DFT results

RPBE ΔSCF on r²SCAN+rVV10 geometries run on Si-terminated bare CoSi2(111) surface (outermost trilayer Si-Co-Si), Cl atom (in CH3Cl2Si; bonded to Si, and to Si of the surface) of reacted SiMeCl3 (split into CH3Cl2Si (on Co and Si) and Cl (on Co and Si)), coverage 0.91 per nm² (remark: not checked against measurements; other products may be lower) finished: core-level Cl 2p3/2 binding-energy shift (relative to Cl bonded to Si in gaseous SiMeCl3, after adding the adsorbate-free surface's work function) = -2.11 eV
RPBE ΔSCF on r²SCAN+rVV10 geometries run on clean (111) surface of rhodium, Cl atom (in AlCl2; bonded to Al, and to Rh of the surface) of the adsorbed product of the step AlCl3 → AlCl2* + Cl*, coverage 1.01 per nm² (remark: not checked against measurements; the product may have lower forms) finished: ΔBE(Cl 2p3/2) vs. Cl bonded to Al in AlCl3(g) (adsorbate-free surface work function Φ added) = -2.91 eV
r²SCAN ΔSCF on r²SCAN+rVV10 geometries run on OH-terminated m-HfO2(-111) (terminal OH: 2.3 nm⁻², bridging OH: 2.3 nm⁻²), Cl atom (in Cl5Si2; bonded to Si; one of 3 alike) of the adsorbed product of the step O-H* + Si2Cl6 → O-Si(SiCl3)Cl2* + HCl (SiCl3 = trichlorosilyl), coverage 0.76 per nm² (remark: not checked against measurements; the product may have lower forms) finished: Cl 2p3/2 CLS vs. Si-bonded Cl in gas-phase Si2Cl6 = -2.12 eV, ΔBE_initial(Cl 2p3/2) vs. Cl bonded to Si in Si2Cl6(g) = -1.29 eV, final-state component ΔE_final of the Cl 2p3/2 shift from Cl bonded to Si in Si2Cl6 gas = -0.83 eV
r²SCAN ΔSCF on r²SCAN+rVV10 geometries run on hydroxyl-covered MgO(111) bearing 13.1 bridge-bonded OH per nm², Cl atom (in ClMoO2; bonded to Mo; accepting an H bond from O) of the adsorbed product of the step O-H* + MoO2Cl2 → O-MoO2Cl* + HCl, coverage 1.09 per nm² (remark: not checked against measurements; the product may have lower forms) finished: Cl 2p3/2 CLS vs. Mo-bonded Cl in gas-phase MoO2Cl2 = -5.16 eV, ΔBE_initial(Cl 2p3/2) vs. Cl bonded to Mo in MoO2Cl2(g) = -4.24 eV, final-state component ΔE_final of the Cl 2p3/2 shift from Cl bonded to Mo in MoO2Cl2 gas = -0.92 eV
r²SCAN ΔSCF on r²SCAN+rVV10 geometries run on Ru(0001), with a quarter layer of O in hcp hollows (2×2), Cl atom (in Cl3OW; bonded to W, and to Ru of the surface; one of 2 alike) of reacted WOCl4 (split into Cl3OW (on O and Ru) and Cl (on Ru)), coverage 0.99 per nm² (remark: not checked against measurements; other products may be lower) finished: ΔBE(Cl 2p3/2) vs. Cl bonded to W in WOCl4(g) (adsorbate-free surface work function Φ added) = -2.27 eV, ΔBE_initial(Cl 2p3/2) vs. Cl bonded to W in WOCl4(g), with Φ of the adsorbate-free surface added = 0.10 eV, final-state effect on the Cl 2p3/2 core-electron binding energy shift from Cl bonded to W in gaseous WOCl4, with energy scales aligned by adding the adsorbate-free surface's work function = -2.37 eV
PBEsol ΔSCF on r²SCAN+rVV10 geometries run on bare W(110), Cl atom (bonded to 3 W of the surface; one of 2 alike) of reacted MoOCl4 (split into Cl2Mo (on W), O (on W) and 2 × Cl (on W)), coverage 0.88 per nm² (remark: not checked against measurements; other products may be lower) finished: ΔBE(Cl 2p3/2) vs. Cl bonded to Mo in MoOCl4(g) (adsorbate-free surface work function Φ added) = -1.37 eV
r²SCAN ΔSCF on r²SCAN+rVV10 geometries run on Si(100)-(2×1), with one OH and one H on each dimer, and every OH on the same side of the row, Cl atom (bonded to Zr; one of 4 alike) of intact adsorbed ZrCl4, coverage 0.85 per nm² (remark: not checked against measurements) finished: Cl 2p3/2 CLS vs. Zr-bonded Cl in gas-phase ZrCl4 = -3.27 eV, ΔBE_initial(Cl 2p3/2) vs. Cl bonded to Zr in ZrCl4(g) = -1.62 eV, final-state component ΔE_final of the Cl 2p3/2 shift from Cl bonded to Zr in ZrCl4 gas = -1.65 eV
r²SCAN ΔSCF on r²SCAN+rVV10 geometries run on bare RuAl(110) surface, Cl atom (bonded to Si; one of 2 alike) of intact adsorbed Si2Cl6, coverage 1.00 per nm² (remark: not checked against measurements; at best metastable, as a reacted form is lower; a charge-transfer final state, so the main line may lie higher) finished: ΔBE(Cl 2p3/2) vs. Cl bonded to Si in Si2Cl6(g) (adsorbate-free surface work function Φ added) = -1.12 eV, final-state effect on the Cl 2p3/2 core-electron binding energy shift from Cl bonded to Si in gaseous Si2Cl6, with energy scales aligned by adding the adsorbate-free surface's work function = -1.97 eV
PBEsol ΔSCF on r²SCAN+rVV10 geometries run on O(2×1)/Mo(110) with threefold-hollow adsorption at θ_O = 0.5, Cl atom (in C3H7Cl2Si; bonded to Si; one of 2 alike) of reacted Si(nPr)Cl3 (split into C3H7Cl2Si (on O) and Cl (on Mo)), coverage 0.89 per nm² (remark: not checked against measurements; other products may be lower) finished: core-level Cl 2p3/2 binding-energy shift (relative to Cl bonded to Si in gaseous Si(nPr)Cl3, after adding the adsorbate-free surface's work function) = -0.95 eV
PBEsol ΔSCF on r²SCAN+rVV10 geometries run on clean C54-TiSi2(001), Cl atom (bonded to Si, and to Ti of the surface) of intact adsorbed SiMe3Cl, coverage 0.64 per nm² (remark: not checked against measurements; the thin slab distorts; the surface is metastable, as it has a lower form; at best metastable, as a reacted form is lower) finished: core-level Cl 2p3/2 binding-energy shift (relative to Cl bonded to Si in gaseous SiMe3Cl, after adding the adsorbate-free surface's work function) = -0.83 eV
PBEsol ΔSCF on r²SCAN+rVV10 geometries run on bare Cu(100), Cl atom (in ClMoO2; bonded to Mo) of reacted MoO2Cl2 (split into ClMoO2 (on Cu) and Cl (on Cu)), coverage 0.99 per nm² (remark: not checked against measurements; other products may be lower) finished: ΔBE(Cl 2p3/2) vs. Cl bonded to Mo in MoO2Cl2(g) (adsorbate-free surface work function Φ added) = -3.24 eV
PBEsol ΔSCF on r²SCAN+rVV10 geometries run on bare InP(110) surface, Cl atom (bonded to P of the surface) of reacted Cl2 (split into Cl (on In) and Cl (on P)), coverage 0.68 per nm² (remark: not checked against measurements; other products may be lower) finished: ΔEB(Cl 2p3/2) relative to Cl-bound Cl in Cl2 gas = -3.69 eV